Computed values

| Crystal | Symmetry | Theory | Result |
|---|---|---|---|
| Cr3Ni | Pm-3n, cubic | DFT (r2SCAN) | chromium 3d occupation number per atom 5.1; mean energy of the filled chromium 3d states measured from the Fermi level -2.27 eV; nickel 3d occupation number per atom 8.8; mean energy of the filled nickel 3d states measured from the Fermi level -2.29 eV |
| Rb2SrTlSb2 | Pmc2_1, orthorhombic | r²SCAN+rVV10 | rubidium 4p occupation number per atom 6.0; mean energy of the filled rubidium 4p states measured from the Fermi level -13.14 eV; thallium 6s occupation number per atom 1.6; mean energy of the filled thallium 6s states measured from the Fermi level -6.50 eV; thallium 6p occupation number per atom 1.9; antimony 5s occupation number per atom 1.7 |
| marcasite-type ruthenium diantimonide | - | DFT (r2SCAN) | ruthenium 4d occupation number per atom 7.6; occupied Ru 4d band center relative to the valence band maximum -2.23 eV; antimony 5s occupation number per atom 1.6; occupied Sb 5s band center relative to the valence band maximum -9.33 eV; antimony 5p occupation number per atom 3.2; occupied Sb 5p band center relative to the valence band maximum -3.15 eV |
| La2Rh3Ir2B4 | Fmmm, orthorhombic | DFT (r2SCAN) | iridium 5d occupation number per atom 7.7; mean energy of the filled iridium 5d states measured from the Fermi level -4.34 eV; boron 2p occupation number per atom 2.4; mean energy of the filled boron 2p states measured from the Fermi level -4.39 eV |
| CsMo3I3Cl4 | P-31c | r²SCAN+U+rVV10 | cesium 5p occupation number per atom 6.0; occupied Cs 5p band center relative to the valence band maximum -7.37 eV; molybdenum 4d occupation number per atom 5.0; occupied Mo 4d band center relative to the valence band maximum -2.46 eV; iodine 5p occupation number per atom 5.5; occupied I 5p band center relative to the valence band maximum -0.94 eV |
| CaFe2O4-type NaMn2O4 | - | r²SCAN+U | manganese 3d occupation number per atom 4.8; occupied Mn 3d band center relative to the valence band maximum -4.57 eV; oxygen 2p occupation number per atom 5.0; occupied O 2p band center relative to the valence band maximum -3.96 eV |
| Ba2PdTaO6 | Fm-3m, cubic | DFT (r2SCAN) | barium 5p occupation number per atom 5.9; mean energy of the filled barium 5p states measured from the Fermi level -11.78 eV; palladium 4d occupation number per atom 8.1; mean energy of the filled palladium 4d states measured from the Fermi level -3.83 eV; tantalum 5d occupation number per atom 2.4; mean energy of the filled tantalum 5d states measured from the Fermi level -4.89 eV |
| ScPdAs | P-62m | DFT (r2SCAN) | scandium 3d occupation number per atom 1.9; mean energy of the filled scandium 3d states measured from the Fermi level -2.71 eV; palladium 4d occupation number per atom 9.2; mean energy of the filled palladium 4d states measured from the Fermi level -3.60 eV; arsenic 4s occupation number per atom 1.6; mean energy of the filled arsenic 4s states measured from the Fermi level -12.14 eV |